transition-state theory on r²SCAN+rVV10 run on single Cu adatom on Al(111) with both in-plane lattice constants reduced by 3% (remark: not checked against measurements; only a scale, as the barrier is under 3 kT) finished: hop frequency per pathway in the easiest direction at 25 °C = 4.1e+11 s⁻¹, hop frequency per pathway in the easiest direction at 100 °C = 5.8e+11 s⁻¹, hop frequency per pathway in the easiest direction at 250 °C = 8.5e+11 s⁻¹, hop frequency per pathway in the easiest direction at 400 °C = 1.1e+12 s⁻¹
G0W0@ωB97X-D3(BJ)//ωB97X-D3(BJ) run on gaseous HfF(OH)2, name: fluorodihydroxohafnium (remark: not checked against measurements) finished: binding energy of occupied level 1 counted down from the HOMO, degenerate levels counted once = 7.0 eV, binding energy of occupied level 2 counted down from the HOMO, degenerate levels counted once = 12.3 eV, binding energy of occupied level 3 counted down from the HOMO, degenerate levels counted once = 12.5 eV, binding energy of occupied level 4 counted down from the HOMO, degenerate levels counted once = 14.3 eV, binding energy of occupied level 5 counted down from the HOMO, degenerate levels counted once = 14.9 eV, binding energy of occupied level 6 counted down from the HOMO, degenerate levels counted once = 16.9 eV
PBEsol on HSE06 geometries run on AlN, complex formed by a beryllium-on-aluminum substitution and a beryllium-on-aluminum substitution (Be(Al)–Be(Al)), charge -1, spin 1/2, about Cs symmetry, nucleus: Be with 3 N at 1.71 to 1.73 Å, part of the defect, 2.6 Å from the atom with the most spin finished: ⁹Be Fermi contact parameter = -0.03 MHz, ⁹Be anisotropic hyperfine parameter b (A∥ = a + 2b) = -0.54 MHz, ⁹Be quadrupole coupling constant = 1.88 MHz, net spin within the atom's Voronoi cell = 0.014 electrons
r2SCAN run on amorphous InGaO_x (In/Ga = 1/2), In atom (bonded to 5 O and 1 H; to 6 O without the defect; 1.98 Å from the defect) at an O vacancy holding two H (charge +2; as one H on metal and a hydroxyl; the missing O was bonded to 1 In and 2 Ga; nearest metals Ga at 1.9 Å, In at 2.2 Å, Ga at 2.5 Å, Ga at 2.8 Å and Ga at 3.6 Å) (remark: not checked against measurements; a learned potential made the glass; without the cell's charged background, about 0.2 eV higher per unit of positive charge; with the core hole its sign may differ) finished: initial-state indium 1s core-electron binding energy minus its mean value in the film without defects = -0.27 eV, initial-state chemical shift of the In 1s XPS binding energy from the same atom's defect-free value = 0.38 eV
PBE0-D3(BJ)//ωB97X-D3(BJ) run on the gas-phase oxidative addition Rh(CH2CHCH2)(CO)2 + HF → RhH(CH2CHCH2)F(CO)2 (remark: the same calculation in ωB97M-V missed its lab check on transition metals' reaction enthalpies; the path may end in a higher isomer of the product) finished: ΔHr(T = 298 K) = 57.2 kJ/mol
r²SCAN+rVV10 run on parallel bilayer of CdI2-type ZnBr2 on GaSe in AbbA CaB stacking, atomic planes listed from the bottom, A/B/C for anions, layers strained to share one in-plane unit cell (remark: not checked against measurements) finished: VB maximum position w.r.t. the vacuum above the slab (at 0.21 of the Γ→K segment) = -5.951 eV, contribution of layer 1 from the bottom to the valence band maximum = 96 %, contribution of layer 2 from the bottom to the valence band maximum = 4 %, energy of the conduction band bottom at M with the top-side vacuum level set to zero = -3.487 eV, layer-projected weight of the conduction band minimum (CBM) on layer 1 from the bottom = 42 %, layer-projected weight of the conduction band minimum (CBM) on layer 2 from the bottom = 58 %
r²SCAN+rVV10 run on perovskite SrZrO₃ supercell of 8 formula units with 1 Sr vacancy and 1 O vacancy, lowest-energy configuration found, zero stress, space group Pm (remark: not checked against measurements) finished: theoretical E_gap = 3.28 eV
HSE06 on r²SCAN geometries run on amorphous mixed oxide of indium, gallium and zinc in the atomic proportions 5:1:6, O atom (bonded to 1 In and 2 Ga; 3.71 Å from the defect) at interstitial H (charge +1; as a hydroxyl; nearest metals Zn at 2.4 Å, Zn at 2.4 Å, In at 2.6 Å, Ga at 2.7 Å and In at 2.9 Å) (remark: such values missed their lab check; a learned potential made the glass) finished: ¹⁷O quadrupole coupling C_Q (eQV_zz/h) = 4.62 MHz
r2SCAN run on Ge, complex formed by a substitutional arsenic atom and a substitutional bismuth atom (As(Ge)–Bi(Ge)), N↑ − N↓ equivalent to 1 μB at q = +1 and 0 μB at q = 0 (remark: one charge is never the lowest (negative U); it has rearranged away from the named sites; one vibration describes it poorly; from an extrapolated curve; such values missed their lab check) finished: Huang–Rhys factor in charge state +1, starting from the geometry of charge state 0 = 54, Huang–Rhys factor in charge state 0, starting from the geometry of charge state +1 = 51
r²SCAN+rVV10 run on lone Hf adatom on a suspended h-BN sheet, one layer thick, with one SW defect, at the top of the penetration barrier (remark: the atom heals the defect) finished: h above the central plane of the sheet = 2.17 Å, QTAIM charge of Hf = 0.60 e, μ_Hf (Hirshfeld) = 1.26 Bohr magnetons, net spin magnetization = 2 Bohr magnetons, minimum Hf–N distance = 2.37 Å, minimum Hf–B distance = 2.55 Å
RPBE ΔSCF on r²SCAN+rVV10 geometries run on bare NiSi(010), in the setting Pnma, whose b is the shortest axis, surface Ni atom (bonded to 4 Si, and to N of the adsorbate; 0.4 Å above the adsorbate-free surface's top heavy atom) beside intact adsorbed Hf(NEtMe)4, coverage 0.44 per nm² (remark: its lab check passed, but had no case like this; the thin slab distorts; the surface is metastable, as it has a lower form; its calibration, in a metal, may not carry over) finished: BE(Ni 2p3/2) relative to the Fermi edge with single-line experimental calibration = 853.06 eV
r2SCAN run on Pd2Si (space group P-62m), Na migration by the vacancy mechanism, on Pd's site, paired with a vacancy of Pd (remark: not checked against measurements; activation energies built on it missed their lab check) finished: migration energy in the (001) plane = 1.11 eV, upper bound on the migration barrier for three-dimensional diffusion = 1.65 eV, energy of the highest solute–vacancy exchange transition state above the lowest-energy solute–vacancy pair = 0.29 eV
r2SCAN run on amorphous mixed oxide of indium, gallium and zinc in the atomic proportions 2:1:3, O atom (bonded to 2 In, 1 Ga and 1 Zn; to 2 In and 1 Ga without the defect; 3.72 Å from the defect) at interstitial H (charge -1; as a hydroxyl; nearest metals Zn at 2.5 Å, Ga at 2.7 Å, Zn at 2.7 Å, In at 2.9 Å and In at 2.9 Å) (remark: such values missed their lab check; a learned potential made the glass; it may ionize in a larger cell; metals trap two of the electrons, and in HSE06 such forms are almost never as stable as charge +1; includes a lasting rearrangement of the glass) finished: ¹⁷O quadrupole coupling C_Q (eQV_zz/h) = 3.67 MHz, EFG asymmetry parameter η = 0.72
DD-PBE0 on r²SCAN geometries run on interstitially incorporated Ag in amorphous La₂Si₂O₇, charge state 0, averaged over the lowest-energy site in each cell (remark: not checked against measurements; a learned potential made the glass; the glass settled further in some cells) finished: solution energy referenced to the isolated Ag atom = 0.28 eV
HSE06 run on N on Si's site near the interface of SiO2 on the polar faces of 4H-SiC, 0.6 Å into the 4H-SiC from interface 2, the C face, (000-1), of 4H-SiC against SiO2, at a site bonded to 4 C (remark: one site in one model; one charge is only metastable; includes a wider rearrangement of the stack; this method missed its lab check) finished: (-1/-3) charge transition level above the VBM of amorphous SiO₂ = 6.55 eV, E_CBM(a-SiO₂) − ε(-1/-3) = 0.92 eV, thermodynamic charge-state transition energy (-2/-3) measured from the valence band top of 4H-SiC = 4.04 eV, EC − ε(-2/-3) of 4H-SiC = -0.90 eV, (-2/-3) charge transition level above the VBM of amorphous SiO₂ = 6.39 eV, E_CBM(a-SiO₂) − ε(-2/-3) = 1.08 eV
r²SCAN molecular dynamics run on initially bare α-Al2O3(0001), then modified (added HF: 0.7 per nm²), recoil ejection of F from the surface, one trajectory with 8.389 eV imparted along the outward normal to the topmost atom, F, held to the surface by 1 F-Al bond, 1.37 nm² surface cell at 0 K (remark: the fragment may still share charge with the slab where its flight was stopped) finished: peak retarding force on the recoiling fluorine atom = 3.97 eV/Å, height gained by the fluorine atom at the force maximum = 0.45 Å, trajectory angle to the surface normal upon detachment of the fluorine = 3 degrees, E_kin,∥(F) on clearing the surface = 0.01 eV, total kinetic energy of the slab atoms at the moment the F comes clear = 0.26 eV, maximum slab-atom displacement d_max as the F clears the surface = 0.33 Å